compound; space group; system; functional; E_form [eV atom⁻¹]; lab value
Al2Si2O7; #14; -; r2SCAN; -3.1; Al2Si2O7 (metakaolinite): formation enthalpy -792.7 kcal/mol, or -3.125 eV/atom (298 K)
Ca3N; #193; -; r2SCAN+rVV10; -0.7; -
Mn2Pd5Cu; #65; -; r2SCAN; -0.4; -
PrNi2Sn2; I4/mmm; -; r2SCAN+rVV10; -0.5; -
spodumene (LiAlSi2O6); -; -; HSE06; -2.9; formation enthalpy -3053.5 kJ/mol (α-spodumene, 298.15 K)
Co2Ga3; #164; -; r2SCAN; -0.2; -
ErFe3(BO3)4; R32; -; r2SCAN+U; -2.5; -
Li4Ni3Ti3Sb2O16; #12; -; r2SCAN+U; -2.3; -
Ca3Pd2As3; Cmcm; no spin; r2SCAN; -1.1; -
CaAl2Ge2O8; #147; -; r2SCAN; -2.7; -
La3Si2; #127; -; r2SCAN+rVV10; -0.7; -
Li2SrAl2Ge2; R-3m; -; r2SCAN; -0.5; -
O'3-NaNiO2; #12; -; r2SCAN; -1.4; -
TlAs3O8; #15; -; HSE06; -1.2; -
PbGe3Te4; #160; -; r2SCAN+rVV10; -0.1; -
NaAg2GaF6; #14; -; r2SCAN0; -2.4; -